| Formula | System | Theory | Remark | Result |
|---|---|---|---|---|
| gaseous Ag(dmae) | name: (2-dimethylaminoethoxo)silver | ωB97M-V//ωB97X-D3(BJ) | - | silver 5s content of the orbital containing the added electron in the rearranged negative ion 75 %; oxygen 2p content of the orbital containing the added electron in the rearranged negative ion 8 %; attached-electron orbital fraction outside the space of occupied free-atom shells at the rearranged anion geometry 13 %; excess-electron orbital RMS radius, rearranged anion 2.3 Å |
| hydroxylated m-ZrO₂(1̄11) with 4.5 × 10¹⁴ bridging OH/cm² | reaction [C4H9S]* + MoCl5 → Cl* + [C4H9S]MoCl4 at a full inhibitor layer of butanethiol (bound by BuSH + OH* → C4H9S* + H2O; 3.0 per nm²), less one molecule per cell,, 1.33 nm² cell, gas at 10 Pa | transition-state theory on r²SCAN+rVV10 | not checked against measurements; in the adsorbed product the ligand only bridges to the surface; with estimated vibrations | E_A (Arrhenius) for volatile product desorption at 400 °C 1.71 eV; log10 of the prefactor of desorption of the gaseous product in s⁻¹ at 400 °C 19.6; log10[k_des(product) (s⁻¹)] at 400 °C 6.8 |
| bare W(110) surface | bis(cyclopentadienyl)dimethylhafnium adsorbed on a full inhibitor layer of bis(dimethylamino)dimethylsilane (bound by SiMe2(NMe2)2 → SiC4H12N* + C2H6N*; 1.3 per nm²), 1.48 nm² cell | transition-state theory on optB88-vdW//r²SCAN+rVV10 | not checked against measurements; with estimated vibrations | Arrhenius desorption activation energy of the intact molecule at 250 °C 0.77 eV; log10[k_des,mol (s⁻¹)] at 150 °C 8.6; log10[k_des,mol (s⁻¹)] at 250 °C 10.3; log10[k_des,mol (s⁻¹)] at 350 °C 11.5 |
| O-precovered Mo(110) (θ = 0.5 ML, threefold hollows, 2×1 structure) | reaction BuSH → SBu* + H* (by S-H scission, with the H going to the surface's O; BuSH = butanethiol), 1.12 nm² cell | RPBE//r²SCAN+rVV10 | not checked against measurements | reaction energy from the separated reactants to the adsorbed products -0.22 eV |
| gaseous VO(OH)2 | name: dihydroxooxovanadium | B2GP-PLYP-D3(BJ)//ωB97X-D3(BJ) | not checked against measurements | vertical ionisation energy (VIE) 8.39 eV; adiabatic ionisation potential (AIP) 8.28 eV; electron affinity E(optimized neutral) − E(optimized anion) 1.00 eV; vertical photodetachment energy of the anion 1.61 eV |
| the transition state of the gas-phase ligand exchange WOCl4 + Al(CH3)3 → WO(CH3)Cl3 + Al(CH3)2Cl | singlet path, step 1 of 2 | ωB97X-D3(BJ) | - | d(W–Cl) for the bond broken by the reaction 2.45 Å; Mayer bond order of the W–Cl bond broken in the reaction 0.64; d(Al–C) for the bond broken by the reaction 2.06 Å; Mayer bond order of the Al–C bond broken in the reaction 0.69; W–C distance (bond formed in the reaction) 2.55 Å; MBO of the W–C bond that forms in the reaction 0.42 |
| gaseous SbCl2 | name: antimony dichloride | ωB97M-V without VV10//ωB97X-D3(BJ) | - | μ_tot 2.51 D |
| CH₂CH* → C₂H₂* + H* on Al/Sc-terminated Al₃Sc(111) | - | harmonic transition-state theory on rev-vdW-DF2 | this method missed its lab check on barriers | log10 k_fwd (s⁻¹) at 200 °C 9.2; log10 k_fwd (s⁻¹) at 300 °C 9.9; log10 k_fwd (s⁻¹) at 400 °C 10.4; log10 of the reverse reaction rate per site in s⁻¹ at unit coverages and 300 °C 6.8 |